Computed values

Calculations on Tl₂PbVO₄ (Pnma, #62) with r²SCAN+U yield a shear modulus of 14 GPa and a Young's modulus of 31 GPa. With r²SCAN+rVV10, we obtain for Lu₃Se₄ (I4/mmm, #139) a shear modulus of 49 GPa and a Young's modulus of 120 GPa. With r²SCAN, we obtain for HfSnTe₃ (Fddd, #70) a shear modulus of 18 GPa and a Young's modulus of 43 GPa. With r²SCAN, we obtain for La₂Lu₆Ga (I4/mmm, #139) a shear modulus of 26 GPa and a Young's modulus of 66 GPa. Calculations on Sr₄IrO₆ (R-3c, #167) with r²SCAN yield a shear modulus of 51 GPa and a Young's modulus of 133 GPa. Calculations on CsNi₂P₂ (I4/mmm, #139) with r²SCAN yield a shear modulus of 29 GPa and a Young's modulus of 72 GPa. Calculations on Mg₅Sc₂O₈ (I4/mmm, #139) with r²SCAN yield a shear modulus of 123 GPa and a Young's modulus of 296 GPa. Calculations on Ti₂ReSi₆ (C222, #21) with r²SCAN yield a shear modulus of 151 GPa and a Young's modulus of 355 GPa.